First-principles data

crystal & space group & system & functional & remark & result \\
\hline
SSeTi & P6$_3$mc, no. 186 & lattice parameters set to MoSSe values & DFT-r2SCAN & - & mean density of states in a window of roughly ±0.2 eV centred on E$_F$ 0.202 states/eV per atom \\
Sc2V2PtCu & P4/mmm & - & WC & - & mean density of states in a window of roughly ±0.2 eV centred on E$_F$ 0.935 states/eV per atom \\
CNb$_3$O$_3$Ta & R3m, no. 160 & - & DFT-PBEsol & - & mean density of states in a window of roughly ±0.2 eV centred on E$_F$ 0.442 states/eV per atom \\
Na$_2$Se$_4$SiZn & P$\bar{3}$m1, no. 164 & lattice parameters set to Ag$_2$ZnSiSe$_4$ values & PBE+D3(BJ) & doubtful & mean density of states in a window of roughly ±0.2 eV centred on E$_F$ 0.436 states/eV per atom \\
Au$_3$Bi$_4$Cu & P2/m, no. 10 & lattice parameters set to Au$_3$CuSn$_4$ values & DFT-PBEsol & - & mean density of states in a window of roughly ±0.2 eV centred on E$_F$ 0.372 states/eV per atom \\
CNNbW & P4/mmm, no. 123 & - & DFT-PBE & - & mean density of states in a window of roughly ±0.2 eV centred on E$_F$ 0.553 states/eV per atom \\
C$_4$PtSnTa$_4$ & P3m1, no. 156 & - & PBE+SOC & - & mean density of states in a window of roughly ±0.2 eV centred on E$_F$ 0.567 states/eV per atom \\
ordered Ta$_{0.5}$Nb$_{0.5}$N & Pmm2, no. 25 & [100]–[001] shear strain: +1.5% & DFT-PBEsol & - & mean density of states in a window of roughly ±0.2 eV centred on E$_F$ 0.068 states/eV per atom; energy relative to the unstrained structure 1.844 meV per atom; shear stress 3.704 GPa \\
CoInNiZr$_2$ & Cmmm, no. 65 & (001)-plane biaxial strain: -1.5% & vdW-DF2 & - & mean density of states in a window of roughly ±0.2 eV centred on E$_F$ 0.773 states/eV per atom \\
InN$_4$Nb$_3$ & Pm$\bar{3}$m, no. 221 & - & WC & - & mean density of states in a window of roughly ±0.2 eV centred on E$_F$ 0.550 states/eV per atom \\
Th2Ag & I4/mcm & - & DFT (LDA) & - & mean density of states in a window of roughly ±0.2 eV centred on E$_F$ 1.332 states/eV per atom \\
HgPbSSe & Pmm2, no. 25 & - & AM05 & doubtful & mean density of states in a window of roughly ±0.2 eV centred on E$_F$ 0.062 states/eV per atom \\
ordered PtTeSe$_{0.5}$S$_{0.5}$ & Pm & - & PW91 & - & mean density of states in a window of roughly ±0.2 eV centred on E$_F$ 0.294 states/eV per atom \\
PbGe2SnTe5 & P3m1 & at 1 GPa & DFT (LDA) & doubtful & mean density of states in a window of roughly ±0.2 eV centred on E$_F$ 0.506 states/eV per atom \\
MoN$_2$Nb & P$\bar{3}$m1, no. 164 & - & DFT-PBEsol & - & mean density of states in a window of roughly ±0.2 eV centred on E$_F$ 0.390 states/eV per atom; mean Fermi velocity ⟨v$_F$⟩ 6.155 10⁵ m/s \\
Ir2Cu & Fm-3m & - & DFT (LDA) & - & mean density of states in a window of roughly ±0.2 eV centred on E$_F$ 1.446 states/eV per atom; mean Fermi velocity ⟨v$_F$⟩ 3.614 10⁵ m/s \\
MoN$_2$Ti$_3$ & Imm2, no. 44 & (100)-plane biaxial strain: -3% & revTPSS & doubtful: the average over energy may be far from the value at the Fermi level itself, and can even change the other way & mean density of states in a window of roughly ±0.2 eV centred on E$_F$ 0.651 states/eV per atom \\
CN$_2$Nb$_2$Ti & Imm2, no. 44 & uniaxial strain ∥ [001]: +2.25% & DFT-PBE & - & mean density of states in a window of roughly ±0.2 eV centred on E$_F$ 0.346 states/eV per atom \\
AgAlC$_2$Mn$_6$ & P4/mmm, no. 123 & - & DFT-PBEsol & - & mean density of states in a window of roughly ±0.2 eV centred on E$_F$ 0.665 states/eV per atom; degree of spin polarisation around E$_F$ -13.37 %; G$_{Hill}$ 110.9 GPa; Young's modulus (Voigt–Reuss–Hill average) 280.5 GPa; second-order elastic constant C$_{11}$ 423.9 GPa; second-order elastic constant C$_{12}$ 106.4 GPa \\
CaHfPt2 & Amm2 & on the lattice of BaHfPt2 & DFT-PBE & - & mean density of states in a window of roughly ±0.2 eV centred on E$_F$ 0.549 states/eV per atom; mean Fermi velocity ⟨v$_F$⟩ 4.908 10⁵ m/s \\
CdLi$_3$ & Fm$\bar{3}$m, no. 225 & uniaxial strain ∥ [111]: +1.5% & SCAN & doubtful: the k-mesh, or the interpolation on it, may be too coarse & mean density of states in a window of roughly ±0.2 eV centred on E$_F$ 0.423 states/eV per atom; mean Fermi velocity ⟨v$_F$⟩ 8.231 10⁵ m/s \\
CuPtTi$_2$ & P4mm, no. 99 & - & WC & - & mean density of states in a window of roughly ±0.2 eV centred on E$_F$ 0.645 states/eV per atom; mean Fermi velocity ⟨v$_F$⟩ 3.452 10⁵ m/s \\
PtSi$_2$Ti & P4/mmm, no. 123 & - & DFT-r2SCAN & - & mean density of states in a window of roughly ±0.2 eV centred on E$_F$ 0.560 states/eV per atom; mean Fermi velocity ⟨v$_F$⟩ 4.767 10⁵ m/s \\
WC-type NNb & P$\bar{6}$m2, no. 187 & - & LAK & - & mean density of states in a window of roughly ±0.2 eV centred on E$_F$ 0.059 states/eV per atom \\
B1 CSi & - & - & DFT-PBEsol & - & mean density of states in a window of roughly ±0.2 eV centred on E$_F$ 0.141 states/eV per atom; relative energy vs. the R3m polymorph 657.3 meV per atom \\
CGe$_3$Si$_3$Sn & Cm, no. 8 & (010)-plane biaxial strain: +0.75% & DFT (LDA) & - & mean density of states in a window of roughly ±0.2 eV centred on E$_F$ 0.183 states/eV per atom \\
Al$_6$Cu$_2$Rh & C2/m, no. 12 & P = 10 GPa & DFT-PBE & doubtful & mean density of states in a window of roughly ±0.2 eV centred on E$_F$ 0.269 states/eV per atom \\
NiRu$_3$ & Pmmm, no. 47 & - & PW91 & - & mean density of states in a window of roughly ±0.2 eV centred on E$_F$ 1.212 states/eV per atom; mean Fermi velocity ⟨v$_F$⟩ 3.794 10⁵ m/s \\
C$_2$NbV & P$\bar{6}$m2, no. 187 & (0001)-plane biaxial strain: -3% & DFT-PBEsol & - & mean density of states in a window of roughly ±0.2 eV centred on E$_F$ 0.579 states/eV per atom; mean Fermi velocity ⟨v$_F$⟩ 3.532 10⁵ m/s; energy relative to the unstrained structure 28.98 meV per atom; ⟨σ$_∥$⟩ (tension positive) -16.17 GPa \\
BInPSb & R3m, no. 160 & - & DFT-PBE & - & mean density of states in a window of roughly ±0.2 eV centred on E$_F$ 0.331 states/eV per atom; mean Fermi velocity ⟨v$_F$⟩ 8.435 10⁵ m/s \\
CoNiRuSi6 & Imm2 & - & DFT-r2SCAN & - & mean density of states in a window of roughly ±0.2 eV centred on E$_F$ 0.311 states/eV per atom \\
β′-AgZn & Pm-3m & +0.5% uniaxial strain along [111] & DFT-PBE & - & mean density of states in a window of roughly ±0.2 eV centred on E$_F$ 0.250 states/eV per atom; mean Fermi velocity ⟨v$_F$⟩ 14.02 10⁵ m/s; energy relative to the unstrained structure 0.088 meV per atom; uniaxial stress σ (positive in tension) 0.528 GPa \\